DFT results

Task: estimate the r2SCAN+rVV10 result for wurtzite Zn0.67Mg0.33O doped with Si (4.17% of cation sites), charge-compensated by cation vacancies (4.17% of cation sites) (stress-free, one quasi-random Zn28Mg16Si2O48 cell) (remark: this method missed its lab check).
Answer: optical permittivity perpendicular to c 3.51 and optical permittivity along c 3.57

Q: What does DFT-PBEsol give for As-doped wurtzite GaN (4.17% anion substitution) (stress-free, Ga48N46As2 cell) (remark: the same calculation in r2SCAN+rVV10 missed its lab check)?
A: The optical permittivity perpendicular to c is 6.23 and the optical permittivity along c is 6.55.

Q: What does DFT-PBEsol give for wurtzite Zn0.67Mg0.33O doped with Sc (12.5% of cation sites), charge-compensated by cation vacancies (6.25% of cation sites) (stress-free, one quasi-random Zn23Mg16Sc6O48 cell) (remark: the same calculation in r2SCAN+rVV10 missed its lab check)?
A: The optical permittivity perpendicular to c is 3.85 and the optical permittivity along c is 3.93.

Task: estimate the DFT-PBEsol result for wurtzite AlN with As on 2.08% of the anion sites (stress-free, Al48N47As cell) (remark: the same calculation in r2SCAN+rVV10 missed its lab check).
Answer: optical permittivity perpendicular to c 4.69 and optical permittivity along c 4.94

Task: estimate the r2SCAN+rVV10 result for wurtzite Zn0.67Mg0.33O doped with Ti (4.17% of cation sites), charge-compensated by cation vacancies (4.17% of cation sites) (stress-free, one quasi-random Zn28Mg16Ti2O48 cell) (remark: this method missed its lab check; the cell is held, and may deform if free).
Answer: optical permittivity perpendicular to c 3.62 and optical permittivity along c 3.74